First-principles data

Within r²SCAN, O interstitial in low-density amorphous InGaZnO4 (4.75 g/cm³) (charge -1, with O bonded to Ga at 1.90 Å, Zn at 2.02 Å, In at 2.19 Å) (remark: a learned potential made the glass) is found to have a Bader charge of that O of -1.01 e.

Within r²SCAN, interstitial O in amorphous In-Ga-Zn-O with an In:Ga:Zn atomic ratio of 1:3:6 (charge -1, with O bonded to Ga at 2.08 Å, In at 2.19 Å, In at 2.26 Å, Zn at 2.47 Å) (remark: a learned potential made the glass) is found to have a Bader charge of that O of -1.00 e.

interstitial O in amorphous In-Ga oxide (In:Ga = 1:1) (charge -1, with O bonded to Ga at 1.91 Å, Ga at 1.93 Å, In at 2.27 Å) was studied in r²SCAN (remark: a learned potential made the glass; a lower form of another sort isn't counted), where its Bader charge of that O equals -1.06 e.

interstitial O in non-crystalline Ga2O3 (charge -1, with O bonded to Ga at 1.99 Å, Ga at 2.02 Å, Ga at 2.16 Å) was studied in r²SCAN (remark: a learned potential made the glass), where its Bader charge of that O equals -0.93 e.

O_i in a-In-Zn-O (In:Zn = 2:1) (charge -1, with O bonded to In at 2.10 Å, In at 2.19 Å, Zn at 2.33 Å) was studied in r²SCAN (remark: a learned potential made the glass), where its Bader charge of that O equals -0.98 e.

Within r²SCAN, O_i in a-In-Zn-O (In:Zn = 5:1) (charge -1, with O bonded to In at 2.18 Å, In at 2.19 Å, Zn at 2.40 Å, In at 2.43 Å, In at 2.56 Å) (remark: a learned potential made the glass) is found to have a Bader charge of that O of -1.04 e.

interstitial O in amorphous In-Ga-Zn oxide (In:Ga:Zn = 2:3:1) (charge -1, with O bonded to Ga at 1.91 Å, Ga at 1.99 Å, In at 2.29 Å) was studied in r²SCAN (remark: a learned potential made the glass), where its Bader charge of that O equals -1.11 e.

Within r²SCAN, interstitial O in amorphous In-Ga-Zn-O with an In:Ga:Zn atomic ratio of 1:2:1 (charge -1, with O bonded to Ga at 1.83 Å, Ga at 1.92 Å, Zn at 2.08 Å) (remark: a learned potential made the glass) is found to have a Bader charge of that O of -1.29 e.

Within r²SCAN, O_i in a-Ga-Zn-O (Ga:Zn = 5:1) (charge -1, with O bonded to Ga at 1.90 Å, Ga at 1.97 Å, Ga at 1.98 Å) (remark: a learned potential made the glass) is found to have a Bader charge of that O of -1.09 e.

O_i in a-In-Ga-O (In:Ga = 1:2) (charge -1, with O bonded to Ga at 1.80 Å, Ga at 1.84 Å, In at 2.27 Å) was studied in r²SCAN (remark: a learned potential made the glass), where its Bader charge of that O equals -1.27 e.

Within r²SCAN, O_i in a-In-Zn-O (In:Zn = 1:3) (charge -1, with O bonded to Zn at 2.00 Å, Zn at 2.04 Å, Zn at 2.07 Å, Zn at 2.14 Å) (remark: a learned potential made the glass) is found to have a Bader charge of that O of -1.12 e.

Within r²SCAN, O_i in a-In-Ga-O (In:Ga = 1:5) (charge -1, with O bonded to Ga at 1.92 Å, Ga at 2.00 Å, Ga at 2.06 Å) (remark: a learned potential made the glass) is found to have a Bader charge of that O of -1.07 e.

Within r²SCAN, interstitial O in amorphous In-Ga-Zn-O with an In:Ga:Zn atomic ratio of 1:1:2 (charge -1, with O bonded to Zn at 1.97 Å, Zn at 1.97 Å, Zn at 2.08 Å, Zn at 2.42 Å) (remark: a learned potential made the glass) is found to have a Bader charge of that O of -1.15 e.

interstitial O in amorphous In-Ga-Zn-O with an In:Ga:Zn atomic ratio of 4:1:1 (charge -1, with O bonded to In at 2.18 Å, In at 2.21 Å, Zn at 2.29 Å) was studied in r²SCAN (remark: a learned potential made the glass), where its Bader charge of that O equals -0.94 e.

O_i in a-Ga-Zn-O (Ga:Zn = 1:2) (charge -1, with O bonded to Zn at 1.97 Å, Zn at 1.99 Å, Zn at 1.99 Å) was studied in r²SCAN (remark: a learned potential made the glass), where its Bader charge of that O equals -0.97 e.

Within r²SCAN, O_i in a-In-Ga-O (In:Ga = 3:1) (charge -1, with O bonded to In at 2.15 Å, In at 2.21 Å, In at 2.29 Å, In at 2.63 Å) (remark: a learned potential made the glass) is found to have a Bader charge of that O of -0.99 e.